At the PBEsol on r2SCAN geometries level, an extra Nb atom in amorphous TaN (relaxed from the largest voids, mean over sites) (remark: not checked against measurements; a learned potential made the glass) shows a solution energy (against bulk Nb) of -0.19 eV. At the B2GP-PLYP-D3(BJ)//ωB97X-D3(BJ) level, the gas-phase dissociative ionization e⁻ + Al(MeCp)Me2 → AlMe2 + MeCp⁺ + 2 e⁻ (remark: not checked against measurements; a ground state's spin is unsure) shows a thermochemical threshold energy at 0 K of 11.21 eV. At the PBEsol level, hcp calcium (remark: not checked against measurements) shows a ballistic conductance per area (across the (0001) plane) of 0.410 ×10¹⁵ S/m², a ballistic conductance per area (across the (10-10) plane) of 0.295 ×10¹⁵ S/m², a ballistic conductance per area (across the (11-20) plane) of 0.304 ×10¹⁵ S/m², a ballistic conductance per area (across the (10-11) plane) of 0.347 ×10¹⁵ S/m² and a ballistic conductance per area (mean over all planes) of 0.354 ×10¹⁵ S/m². According to optB88-vdW//rev-vdW-DF2, the reaction Ru(CH3C(CH2)CHC(CH2)CH2)(EtCp)* → Ru(EtCp)* + CH3C(CH2)CHC(CH2)CH2* on Ru(10-15) (remark: the same calculation in rev-vdW-DF2 missed its lab check) has an activation barrier from the adsorbed reactant of 0.14 eV.